Calculated properties

Task: estimate the PBEsol result for rocksalt lithium hydride.
Answer: compression modulus 38 GPa
As measured, LiH (Fm-3m) has a bulk modulus of 31.95 GPa (single crystal, 298 K, natural Li isotopes, adiabatic).

Q: What does MACE-MPA-0 (machine-learned potential) give for Sc<sub>10</sub>Sb<sub>3</sub>As<sub>5</sub>Te<sub>2</sub> (Amm2, orthorhombic)?
A: The compression modulus is 70 GPa.

Q: What does EAM (force field) give for the Ti-Mo compound Ti<sub>3</sub>Mo<sub>5</sub> (P4/mmm, tetragonal)?
A: The compression modulus is 195 GPa.

Task: estimate the PET-OMat-S (machine-learned potential) result for Nb6FeAl2 (P-62m).
Answer: compression modulus 166 GPa

Task: estimate the PET-MAD-S 1.6 (machine-learned potential) result for Hf2MoC2N (Imm2).
Answer: compression modulus 254 GPa

Task: estimate the GFN1-xTB (tight binding) result for Ga5ScN6 (Pmm2).
Answer: compression modulus 103 GPa

Q: What does SevenNet-l3i5+D3(BJ) (machine-learned potential) give for TiSHI (R3m)?
A: The compression modulus is 71 GPa.

Q: What does PBEsol give for AlInPSb (Pmc2<sub>1</sub>, orthorhombic)?
A: The compression modulus is 60 GPa.

Q: What does PET-OMat-S (machine-learned potential) give for the Nb-Co-Cu compound Nb<sub>2</sub>Co<sub>3</sub>Cu (R-3m, rhombohedral)?
A: The compression modulus is 189 GPa.

Q: What does r²SCAN give for Sc<sub>4</sub>GeSe<sub>3</sub> (Cmmm, orthorhombic)?
A: The compression modulus is 83 GPa.

Task: estimate the PET-OMAD-S (machine-learned potential) result for the lithium cadmium indium telluride LiCd<sub>2</sub>InTe<sub>4</sub> (I-42m, tetragonal).
Answer: compression modulus 30 GPa

Q: What does r²SCAN give for the platinum nickel silicide PtNiSi (P4/nmm, tetragonal)?
A: The compression modulus is 231 GPa.